DFT results

[HSE06 ΔSCF on r2SCAN+rVV10 geometries] clean β-Ga2O3(010) surface, surface Ga atom (bonded to 3 O; 0.4 Å below the surface's top heavy atom; one of 4 alike) (remark: its lab check passed, but had no case like this; the surface is metastable, as it has a lower form): Ga 2p3/2 CLS relative to the substrate component = 0.51 eV
[PBEsol ΔSCF on r2SCAN+rVV10 geometries] GaAs(110), with one OH on each top Ga and one H on each top As, surface Ga atom (bonded to O and 3 As; 1.4 Å below the surface's top heavy atom; one of 6 alike) (remark: its lab check passed, but had no case like this; the surface is metastable, as it has a lower form): Ga 2p3/2 CLS relative to the substrate component = 0.03 eV
[r2SCAN ΔSCF on r2SCAN+rVV10 geometries] amorphous InGaZnO4 with 6.9 OH per nm², surface Ga atom (bonded to 4 O, and to N of the adsorbate; 0.9 Å below the adsorbate-free surface's top heavy atom; one of 2 alike) beside intact adsorbed Sn(NMe2)4, coverage 0.86 per nm² (remark: its lab check passed, but had no case like this; one small patch, and a learned potential made the glass; the surface is metastable, as it has a lower form; at best metastable, as a reacted form is lower): Ga 2p3/2 CLS relative to the substrate component = 0.32 eV, Ga 2p3/2 XPS shift due to initial-state effects, measured from the substrate's own peak = 0.09 eV, core-hole screening contribution to the Ga 2p3/2 BE shift relative to the substrate signal = 0.23 eV
[HSE06 ΔSCF on r2SCAN+rVV10 geometries] hydroxylated wurtzite ZnO(0001) surface with 5.6 OH per nm² in bridge sites, Ga atom (in C2H6Ga; bonded to 2 C, and to 2 O of the surface) of reacted GaMe3 (split into C2H6Ga (on O) and CH3 (on Zn)), coverage = 0.92/nm2 (remark: not checked against measurements; the slab has an unscreened polarization field; other products may be lower): Ga 2p3/2 core-level shift with respect to Ga bound to 3 C in gaseous Ga(CH3)3 = -2.76 eV
[r2SCAN ΔSCF on r2SCAN+rVV10 geometries] Cl/Si(100)-(2×1) (1 ML, one Cl per dimer atom), Ga atom (in C4H10Ga; bonded to 2 C, and to Cl of the surface) of reacted GaEt3 (split into C4H10ClGa (with Cl from the slab, with no bond to the surface) and C2H5 (on Si)), coverage = 0.85/nm2 (remark: not checked against measurements; other products may be lower): core-level Ga 2p3/2 binding-energy shift (relative to Ga bonded to 3 C in gaseous GaEt3) = -0.14 eV, initial-state part of the Ga 2p3/2 shift (relative to Ga bonded to 3 C in gaseous GaEt3) = 0.89 eV, final-state (screening) part of the Ga 2p3/2 shift (relative to Ga bonded to 3 C in gaseous GaEt3) = -1.03 eV
[PBEsol ΔSCF on r2SCAN+rVV10 geometries] bare GaN(10-10), surface Ga atom (bonded to 3 N, and to Cl of the adsorbate; level with the adsorbate-free surface's top heavy atom) beside reacted SiH2Cl2 (split into ClH2Si (on Ga and N) and Cl (on Ga)), coverage 1.01 per nm² (remark: its lab check passed, but had no case like this; other products may be lower): Ga 2p3/2 CLS relative to the substrate component = 0.86 eV
[PBEsol ΔSCF on r2SCAN+rVV10 geometries] uncovered (111) face of CoSi2 with a terminal silicon–cobalt–silicon trilayer, Ga atom (in C4H10Ga; bonded to 2 C, and to Co and Si of the surface) of reacted GaEt3 (split into C4H10Ga (on Co and Si) and C2H5 (on Si)), coverage = 0.91/nm2 (remark: not checked against measurements; other products may be lower): core-level Ga 2p3/2 binding-energy shift (relative to Ga bonded to 3 C in gaseous GaEt3, after adding the adsorbate-free surface's work function) = -1.61 eV
[PBEsol ΔSCF on r2SCAN+rVV10 geometries] β-Si3N4 (0001) facet functionalized with NH2 at 6.0/nm² and NH at 6.0/nm², Ga atom (bonded to 3 C, and to N of the surface) of intact adsorbed GaMe3, coverage = 0.67/nm2 (remark: not checked against measurements): Ga 2p3/2 core-level shift with respect to Ga bound to 3 C in gaseous Ga(CH3)3 = -3.15 eV
[PBEsol ΔSCF on r2SCAN+rVV10 geometries] CH3-functionalized a-SiO2 with 4.1 Si-CH3 sites per nm², Ga atom (in C2H6Ga; bonded to 2 C, and to O of the surface) of reacted GaMe3 (split into C2H6Ga (on O) and CH3 (on Si)), coverage = 0.69/nm2 (remark: not checked against measurements; one small patch, and a learned potential made the glass; other products may be lower): Ga 2p3/2 core-level shift with respect to Ga bound to 3 C in gaseous Ga(CH3)3 = -0.09 eV
[r2SCAN ΔSCF on r2SCAN+rVV10 geometries] pristine Rh(111), Ga atom (in CH3Ga; bonded to C, and to 3 Rh of the surface) of reacted GaMe3 (split into CH3Ga (on Rh) and 2 × CH3 (on Rh)), coverage = 1.01/nm2 (remark: not checked against measurements; other products may be lower): core-level Ga 2p3/2 binding-energy shift (relative to Ga bonded to 3 C in gaseous GaMe3, after adding the adsorbate-free surface's work function) = -1.93 eV, initial-state part of the Ga 2p3/2 shift (relative to Ga bonded to 3 C in gaseous GaMe3, after adding the adsorbate-free surface's work function) = 1.33 eV, final-state (screening) part of the Ga 2p3/2 shift (relative to Ga bonded to 3 C in gaseous GaMe3, after adding the adsorbate-free surface's work function) = -3.26 eV
[HSE06 ΔSCF on r2SCAN+rVV10 geometries] gaseous tris(diethylamido)gallium (Ga(NEt2)3), Ga atom (bonded to 3 N), isolated molecule (remark: its lab check passed, but lacked some of these elements): Ga 2p3/2 core-level shift with respect to Ga bound to 3 C in gaseous Ga(CH3)3 = -0.65 eV
[RPBE ΔSCF on r2SCAN+rVV10 geometries] pristine Mo(110), Ga atom (bonded to 3 C, and to 3 Mo of the surface) of intact adsorbed GaEt3, coverage = 0.89/nm2 (remark: not checked against measurements; at best metastable, as a reacted form is lower): core-level Ga 2p3/2 binding-energy shift (relative to Ga bonded to 3 C in gaseous GaEt3, after adding the adsorbate-free surface's work function) = -2.17 eV
[RPBE ΔSCF on r2SCAN+rVV10 geometries] pristine Cu(111), Ga atom (bonded to 3 C, and to 3 Cu of the surface) of intact adsorbed GaEt3, coverage = 1.14/nm2 (remark: not checked against measurements): core-level Ga 2p3/2 binding-energy shift (relative to Ga bonded to 3 C in gaseous GaEt3, after adding the adsorbate-free surface's work function) = -2.46 eV
[RPBE ΔSCF on r2SCAN+rVV10 geometries] Ru(0001), with a quarter layer of O in hcp hollows (2×2), Ga atom (in CH3Ga; bonded to C, and to 3 Ru of the surface) of reacted GaMe3 (split into CH3Ga (on Ru) and 2 × CH3 (on Ru)), coverage 0.99 per nm² (remark: not checked against measurements; other products may be lower): core-level Ga 2p3/2 binding-energy shift (relative to Ga bonded to 3 C in gaseous GaMe3, after adding the adsorbate-free surface's work function) = -1.75 eV
[HSE06 ΔSCF on r2SCAN+rVV10 geometries] hydroxyl-terminated α-Al2O3(0001) at a bridging OH coverage of 15.3 nm⁻², Ga atom (bonded to Cl, and to O of the surface) of intact adsorbed GaCl, coverage = 0.73/nm2 (remark: not checked against measurements; partly dissociated, with a bond stretched by over 18%): Ga 2p3/2 binding energy minus that of Ga bonded to Cl in gaseous GaCl = -3.72 eV
[r2SCAN ΔSCF on r2SCAN+rVV10 geometries] pristine W(110), Ga atom (in C4H10Ga; bonded to 2 C, and to 4 W of the surface) of reacted GaEt3 (split into C4H10Ga (on W) and C2H5 (on W)), coverage = 0.88/nm2 (remark: not checked against measurements; other products may be lower): core-level Ga 2p3/2 binding-energy shift (relative to Ga bonded to 3 C in gaseous GaEt3, after adding the adsorbate-free surface's work function) = -1.78 eV, initial-state part of the Ga 2p3/2 shift (relative to Ga bonded to 3 C in gaseous GaEt3, after adding the adsorbate-free surface's work function) = 1.36 eV, final-state (screening) part of the Ga 2p3/2 shift (relative to Ga bonded to 3 C in gaseous GaEt3, after adding the adsorbate-free surface's work function) = -3.14 eV